DD-RSH-CAM gives Sn at the Mg position (SnMg) in rutile magnesium difluoride a distance from the Sn atom to its nearest neighbour, F (charge -2) of 2.30 Å and a displacement of the Sn atom from the lattice site (charge -2) of 0.04 Å.
DD-RSH-CAM gives Sn at the Al position (SnAl) in rhombohedral aluminium trifluoride a distance from the Sn atom to its nearest neighbour, F (charge +1) of 1.91 Å, a displacement of the Sn atom from the lattice site (charge +1) of 0.00 Å, a distance from the Sn atom to its nearest neighbour, F (charge 0) of 2.05 Å, a displacement of the Sn atom from the lattice site (charge 0) of 0.01 Å, a distance from the Sn atom to its nearest neighbour, F (charge -1) of 2.18 Å and a displacement of the Sn atom from the lattice site (charge -1) of 0.34 Å.
DD-RSH-CAM predicts that Sn at the Ca position (SnCa) in cubic calcium difluoride (CaF2) (Fm-3m) has a distance from the Sn atom to its nearest neighbour, F (charge +2) of 2.08 Å, a displacement of the Sn atom from the lattice site (charge +2) of 0.00 Å, a distance from the Sn atom to its nearest neighbour, F (charge -2) of 2.44 Å, a displacement of the Sn atom from the lattice site (charge -2) of 0.38 Å, a distance from the Sn atom to its nearest neighbour, F (charge -3) of 2.41 Å and a displacement of the Sn atom from the lattice site (charge -3) of 0.83 Å.